Calculated properties

r²SCAN+rVV10 gives BaAg2(011) [Imma]/TiB2(10-11) [P6/mmm] a work of separation of 1.61 J/m², a shortest distance across of 2.28 Å and a contact potential of -2.28 eV. r²SCAN+rVV10 predicts that SrNb2O6(011) [P21/c]/ZrS2(0001) [P-3m1] has a work of separation of 0.342 J/m², a shortest distance across of 2.94 Å and an interface dipole of -0.426 eV. r²SCAN+rVV10 predicts that BaPd(010) [Cmcm]/Zr2Si(101) [I4/mcm] has a work of separation of 1.35 J/m², a shortest distance across of 2.48 Å and a contact potential of -1.32 eV. r²SCAN+rVV10 gives F-43m ZnS(100) on R-3 BaSnF6(10-10) a work of separation of 0.384 J/m², a shortest distance across of 2.18 Å and an interface dipole of 0.507 eV. r²SCAN+rVV10 gives Pmc21 AlGaN2(010) [wurtzite (10-10)] on C2/m As2Te3(100) a work of separation of 0.353 J/m², a shortest distance across of 2.70 Å and an interface dipole of 0.510 eV. r²SCAN+rVV10 gives Mg(0001) [P63/mmc]/ZrS(001) [P4/nmm] a work of separation of 0.668 J/m², a shortest distance across of 2.68 Å and a contact potential of 0.460 eV. r²SCAN+rVV10 predicts that Pnma LaYO3(100) on Ia-3 Dy2O3(110) has a work of separation of 1.46 J/m², a shortest distance across of 2.13 Å and an interface dipole of 0.655 eV. r²SCAN+rVV10 gives MnS(100) [Fm-3m]/TeO2(100) [P41212] a work of separation of 0.374 J/m², a shortest distance across of 2.03 Å and an interface dipole of 0.677 eV.